First-principles data

Compound & System & Theory & Remark & Spacing between cation layers 7 and 8 (counted from the face with the higher vacuum level) [Å] \\
\hline
a free-standing (100) film of 8 cation layers cut from tetragonal (P42/nmc) Hf0.5Zr0.5O2 & indexed on a 3.6 × 3.6 × 5.2 Å cell, Hf and Zr in alternate planes, with 1 H2O taken up on each face per 37 Å² cell & r2SCAN+rVV10 & not checked against measurements; it may have no barrier to the lower form; sensitive to the arrangement of H; only metastable & 1.459 \\